Simulation summary

crystal  symmetry  functional  remark  result  lab value
TaNbW2Co12  Fmm2  DFT-PBEsol  -  ρ 12.25 g/cc; avg. NN distance r_NN 2.477 angstrom; unit-cell edge length a 8.107 angstrom; cell length b 10.16 angstrom; lattice parameter c 8.878 angstrom; average nearest-neighbor distance around Ta (CN = 12) 2.553 angstrom  -
monoclinic Cr3MoB4  Cm  DFT-r2SCAN  -  ρ 6.953 g/cc; avg. NN distance r_NN 1.984 angstrom; unit-cell edge length a 5.957 angstrom; cell length b 5.908 angstrom; lattice parameter c 4.275 angstrom; conventional unit cell angle β 110.4 deg  -
rhombohedral ordered Ta0.75Nb0.25Se2  R3m  r2SCAN+D3(BJ)  -  ρ 7.922 g/cc; avg. NN distance r_NN 2.588 angstrom; unit-cell edge length a 6.913 angstrom; lattice parameter c 19.26 angstrom; average nearest-neighbor distance around Ta (CN = 6) 2.594 angstrom; average nearest-neighbor distance around Nb (CN = 6) 2.600 angstrom  -
rhombohedral Ba4Cd4P4Br3Cl  R3m  rev-vdW-DF2  -  ρ 4.775 g/cc; avg. NN distance r_NN 2.884 angstrom; unit-cell edge length a 8.855 angstrom; lattice parameter c 21.48 angstrom; average nearest-neighbor distance around Cl (CN = 3) 3.056 angstrom; average nearest-neighbor distance around Br (CN = 3) 3.216 angstrom  -
orthorhombic TiSe2  Pca21  DFT-HSE06  -  ρ 5.675 g/cc; avg. NN distance r_NN 2.490 angstrom; unit-cell edge length a 6.362 angstrom; cell length b 6.155 angstrom; lattice parameter c 6.151 angstrom; average nearest-neighbor distance around Ti (CN = 7) 2.626 angstrom  TiSe2 (hexagonal, P-3m1): density 5.26 g/cm³
monoclinic Sr2Mg2ZnCu3Si4  Cm  DFT-PBEsol  -  ρ 4.511 g/cc; avg. NN distance r_NN 2.577 angstrom; unit-cell edge length a 16.26 angstrom; cell length b 4.152 angstrom; lattice parameter c 7.201 angstrom; conventional unit cell angle β 116.2 deg  -
BaMn2Bi2  P21/m  DFT-r2SCAN  not the ground state  ρ 7.401 g/cc; avg. NN distance r_NN 3.013 angstrom; unit-cell edge length a 8.270 angstrom; cell length b 4.338 angstrom; lattice parameter c 8.368 angstrom; conventional unit cell angle β 96.12 deg  -
Ta4Te3S5  Pm  rev-vdW-DF2  -  ρ 7.894 g/cc; avg. NN distance r_NN 2.541 angstrom; unit-cell edge length a 5.947 angstrom; cell length b 3.439 angstrom; lattice parameter c 13.32 angstrom; conventional unit cell angle β 102.0 deg  -
orthorhombic Sc8AsPS4  Amm2  DFT-r2SCAN  -  ρ 3.692 g/cc; avg. NN distance r_NN 2.531 angstrom; unit-cell edge length a 12.19 angstrom; cell length b 3.670 angstrom; lattice parameter c 11.94 angstrom; average nearest-neighbor distance around As (CN = 6) 2.772 angstrom  -
ScAlInGaO6  R3  DFT-PBEsol  -  ρ 5.527 g/cc; avg. NN distance r_NN 1.953 angstrom; unit-cell edge length a 5.127 angstrom; lattice parameter c 13.95 angstrom; average nearest-neighbor distance around In (CN = 6) 2.202 angstrom; average nearest-neighbor distance around Al (CN = 6) 1.934 angstrom  -
monoclinic B4Si4Ge4As3P  P2  DFT-r2SCAN  -  ρ 4.348 g/cc; avg. NN distance r_NN 2.135 angstrom; unit-cell edge length a 5.136 angstrom; cell length b 10.16 angstrom; lattice parameter c 5.136 angstrom; conventional unit cell angle β 90.05 deg  -
Zr2Ti2SeS7  Cm  r2SCAN+D3(BJ)  -  ρ 3.785 g/cc; avg. NN distance r_NN 2.467 angstrom; unit-cell edge length a 11.62 angstrom; cell length b 7.120 angstrom; lattice parameter c 8.472 angstrom; conventional unit cell angle β 133.3 deg  -
monoclinic BaCaZn4O6  C2/m  DFT-HSE06  -  ρ 5.861 g/cc; avg. NN distance r_NN 2.099 angstrom; unit-cell edge length a 5.464 angstrom; cell length b 10.47 angstrom; lattice parameter c 5.459 angstrom; conventional unit cell angle β 103.9 deg  -
monoclinic SrGe2I5Br  Cm  r2SCAN+rVV10  -  ρ 4.548 g/cc; avg. NN distance r_NN 2.974 angstrom; unit-cell edge length a 18.23 angstrom; cell length b 4.353 angstrom; lattice parameter c 8.905 angstrom; conventional unit cell angle β 101.8 deg  -
orthorhombic Ba6Au3AsP2  Immm  DFT-r2SCAN  -  ρ 6.944 g/cc; avg. NN distance r_NN 3.410 angstrom; unit-cell edge length a 5.592 angstrom; cell length b 7.910 angstrom; lattice parameter c 16.78 angstrom; average nearest-neighbor distance around P (CN = 8) 3.410 angstrom  -
rhombohedral ZnCd3STe3  R3m  DFT-HSE06  -  ρ 5.468 g/cc; avg. NN distance r_NN 2.583 angstrom; unit-cell edge length a 8.912 angstrom; lattice parameter c 10.83 angstrom; average nearest-neighbor distance around Cd (CN = 4) 2.766 angstrom; average nearest-neighbor distance around Zn (CN = 4) 2.607 angstrom  -